Computed values

[r2SCAN with HSE06 band edges] magnesium pyroborate in P-1, v(Mg), 2i site, fractional coordinates 0.27, 0.63, 0.9, growth regime where this defect forms most readily (remark: further charges may be stable): formation energy (charge +3, Fermi level at VBM) = 4.83 eV, formation energy (charge +2, Fermi level at VBM) = 4.89 eV, formation energy (charge -1, Fermi level at VBM) = 5.50 eV, formation energy (charge -2, Fermi level at VBM) = 8.16 eV